Calculations on YCu3Au2 intermetallic (P6/mmm, #191) with r²SCAN yield an electron occupation of the 4d subshell per yttrium atom of 2.1, an E_F-referenced center of mass of the occupied Y 4d partial DOS of -3.06 eV, an electron occupation of the 3d subshell per copper atom of 9.8, an E_F-referenced center of mass of the occupied Cu 3d partial DOS of -2.79 eV, an electron occupation of the 5d subshell per gold atom of 9.6 and an E_F-referenced center of mass of the occupied Au 5d partial DOS of -5.35 eV. With r²SCAN, we obtain for FrLiSO3·2H2O (Cm, #8) an energy spacing of the two uppermost valence bands of 0.83 eV. With r²SCAN+SOC, we obtain for LiTl2ScF6 (Fm-3m) an energy separation of the spin-split valence bands of 0.00 meV, a valence-band spin-splitting coefficient α of 0.00 eV Å, an energy separation of the spin-split conduction bands of 0.00 meV and a conduction-band spin-splitting constant α of 0.00 eV Å. With r²SCAN, we obtain for LaPtZn intermetallic (P-6m2, #187) a width of the hyperbolic region of 0.00 eV and an average imaginary part of the interband relative permittivity (800–2500 nm) of 40. With HSE, we obtain for BaHg(SeO3)2 (R-3, #148) a computed lowest direct bandgap of 4.12 eV, a computed band gap including spin-orbit coupling of 3.87 eV and a computed minimum direct band gap with spin-orbit coupling of 4.12 eV. Calculations on SrLaAgTeSe2 (Cmcm, #63) with r²SCAN+rVV10 yield a La-site V_zz of 4.93 ×10²¹ V/m², an asymmetry parameter of the electric field gradient at La of 0.53, a magnitude of e²qQ/h at the La site of 24.6 MHz, a maximum lanthanum nuclear quadrupole resonance (NQR) frequency of 5.11 MHz, a Te-site V_zz of -14.0 ×10²¹ V/m² and an asymmetry parameter of the electric field gradient at Te of 0.07. With r²SCAN, we obtain for AcCdPO (P4/nmm) a distance between the nearest actinium and oxygen atoms of 2.48 Å and a distance between the nearest cadmium and phosphorus atoms of 2.69 Å. With r²SCAN+U, we obtain for Cs2TlPu3O12 (C2/m) a magnetization of 0.18 T. With r²SCAN, we obtain for Y8Cu7MgO20 (yttrium copper magnesium oxide) (P1, #1) a ρ_calc of 5.28 g/cc. Calculations on Fe3Pt intermetallic (I4/mmm, #139) with r²SCAN yield a real part ε_1 of the complex permittivity for 633 nm light of -7.6 and an imaginary part of the dielectric constant at a wavelength of 633 nm of 25. Calculations on Ca4MgB3N6 (Im-3m, #229) with r²SCAN yield a computed electronic band gap of 0.0 eV. Calculations on Ba3ZnFe2O9 (barium zinc iron oxide) (P-3m1, #164) with r²SCAN+U yield an absorption cross section per particle volume (C_abs/V) for a small sphere immersed in water, 400 to 700 nm of 18 μm²/μm³ and an absorption cross section per particle volume (C_abs/V) for a small sphere immersed in water, 700 to 1350 nm of 16 μm²/μm³.